Simulation summary

Task: estimate the PBE+SOC result for a (0 0 1)-oriented face-centered cubic Pt surface (7.9 Å thick film).
Answer: workfunction 5.56 eV
Experimentally, Pt (Fm-3m) has a work function of 5.64 eV (polycrystal, photoelectric effect).

Q: What does optB88-vdW give for Sn8SSe5Te2 (No. 6)?
A: The orientationally averaged effective hole mass (harmonic average) is 0.391 m0.